Computed values

HF-mediated Si–N bond cleavage in the SiF3-N(SiH3)2 cluster model of SiN_x in water, 4 additional explicit water molecules, 1 M etchant, associative mechanism
functional: ωB97M-V/SMD//B3LYP-D4
remark: this method missed its lab check
electronic energy of the reactant complex relative to the separated reactants: -25.4 kJ/mol
electronic energy of the first transition state relative to the separated reactants (Si-F forms and H transfer): -31.7 kJ/mol
electronic energy of the first intermediate relative to the separated reactants (adduct): -78.2 kJ/mol
electronic energy of the second transition state relative to the separated reactants (H transfer): -40.7 kJ/mol
electronic energy of the second intermediate relative to the separated reactants (adduct): -64.1 kJ/mol
electronic energy of the third transition state relative to the separated reactants (Si-O forms): -55.8 kJ/mol

oxidation by aqueous ClO⁻ of the Si-Si bond at a (100)-like Si(OH)F-Si edge site of the H-terminated Si10 cage model of silicon, 3 additional explicit water molecules, 1 M etchant, stepwise oxidation
functional: ωB97M-V/SMD//B3LYP-D4
remark: this method missed its lab check
electronic energy of the reactant complex relative to the separated reactants: -60.2 kJ/mol
electronic energy of the intermediate relative to the separated reactants (adduct): -81.6 kJ/mol
electronic energy of the second transition state relative to the separated reactants (Si-O forms, Si-Si breaks and O-Cl breaks): -63.8 kJ/mol
electronic energy of the product complex relative to the separated reactants: -556.1 kJ/mol

Si-Si bond scission by HF(aq) in Si(OH)3-Si(GeH3)3 (a molecular model of SiGe), 3 additional explicit water molecules, 1 M etchant, associative mechanism
functional: ωB97M-V/SMD//B3LYP-D4
remark: this method missed its lab check
electronic energy of the reactant complex relative to the separated reactants: -42.4 kJ/mol
electronic energy of the first transition state relative to the separated reactants (Si-F forms and H transfer): -14.5 kJ/mol
electronic energy of the first intermediate relative to the separated reactants (adduct): -33.8 kJ/mol
electronic energy of the second transition state relative to the separated reactants (Si-Si breaks): -9.0 kJ/mol
electronic energy of the second intermediate relative to the separated reactants (with the bond broken and a new group on the center): -25.1 kJ/mol
electronic energy of the third transition state relative to the separated reactants (3 H transfers): -3.1 kJ/mol

Si-Si scission by F⁻(aq) (Si model cluster: SiH2(SiH3)-SiH3), 4 additional explicit water molecules, 1 M etchant, associative mechanism
functional: ωB97M-V/SMD//B3LYP-D4
remark: this method missed its lab check
electronic energy of the reactant complex relative to the separated reactants: -28.0 kJ/mol
electronic energy of the first transition state relative to the separated reactants (Si-F forms): 5.9 kJ/mol
electronic energy of the first intermediate relative to the separated reactants (adduct): -9.7 kJ/mol
electronic energy of the second transition state relative to the separated reactants (Si-O forms and Si-Si breaks): 56.5 kJ/mol
electronic energy of the second intermediate relative to the separated reactants (with the bond broken and a new group on the center): 31.0 kJ/mol
electronic energy of the third transition state relative to the separated reactants (2 H transfers): 55.2 kJ/mol

aqueous cleavage of the Si-Sb bond of Si(OH)3-SbH2 (a cluster model of antimony-doped silicon) by F⁻, 3 additional explicit water molecules, 1 M etchant, associative mechanism
functional: ωB97M-V/SMD//B3LYP-D4
remark: this method missed its lab check
electronic energy of the reactant complex relative to the separated reactants: -58.3 kJ/mol
electronic energy of the first transition state relative to the separated reactants (Si-F forms): -41.7 kJ/mol
electronic energy of the first intermediate relative to the separated reactants (adduct): -61.3 kJ/mol
electronic energy of the second intermediate relative to the separated reactants (with the bond broken and a new group on the center): -90.5 kJ/mol
electronic energy of the third transition state relative to the separated reactants (H transfer): -48.4 kJ/mol
electronic energy of the product complex relative to the separated reactants: -119.9 kJ/mol

the aqueous cleavage of the Si-C bond of Si(OH)3-C6H5 (a cluster model of a low-k film, as made or after a plasma) by OH⁻, 3 further explicit waters, etchant at 1 mol/L, associative path
functional: ωB97M-V/SMD//B3LYP-D4
remark: this method missed its lab check
electronic energy of the reactant complex relative to the separated reactants: -79.7 kJ/mol
electronic energy of the first transition state relative to the separated reactants (Si-O forms): -38.2 kJ/mol
electronic energy of the intermediate relative to the separated reactants (adduct): -62.2 kJ/mol
electronic energy of the second transition state relative to the separated reactants (Si-C breaks and H transfer): 24.7 kJ/mol
electronic energy of the product complex relative to the separated reactants: -172.5 kJ/mol

aqueous cleavage of the Si-Ge bond of Si(OH)2-Ge on an edge of a ten-atom cage cut from silicon and capped with H, as on a (100) face, with Si elsewhere (a cluster model of SiGe) by OH⁻, 3 additional explicit water molecules, 1 M etchant, associative mechanism
functional: ωB97M-V/SMD//B3LYP-D4
remark: this method missed its lab check
electronic energy of the reactant complex relative to the separated reactants: -93.9 kJ/mol
electronic energy of the first transition state relative to the separated reactants (Si-O forms): -41.2 kJ/mol
electronic energy of the first intermediate relative to the separated reactants (adduct): -93.8 kJ/mol
electronic energy of the second transition state relative to the separated reactants (Si-Ge breaks): -92.1 kJ/mol
electronic energy of the second intermediate relative to the separated reactants (with the bond broken and a new group on the center): -139.5 kJ/mol
electronic energy of the third transition state relative to the separated reactants (H transfer): -88.9 kJ/mol

SiF3-SiH3 + OH⁻ + N(CH3)4⁺ (aqueous Si–Si cleavage, Si cluster model), 3 additional explicit water molecules, 1 M preassociated etchant, associative pathway
functional: ωB97M-V/SMD//B3LYP-D4
remark: this method missed its lab check
electronic energy of the reactant complex relative to the separated reactants: -22.3 kJ/mol
electronic energy of the first intermediate relative to the separated reactants (adduct): -146.0 kJ/mol
electronic energy of the second transition state relative to the separated reactants (Si-Si breaks): -63.8 kJ/mol
electronic energy of the second intermediate relative to the separated reactants (with the bond broken and a new group on the center): -76.1 kJ/mol
electronic energy of the third transition state relative to the separated reactants (2 H transfers): -54.7 kJ/mol
electronic energy of the product complex relative to the separated reactants: -252.4 kJ/mol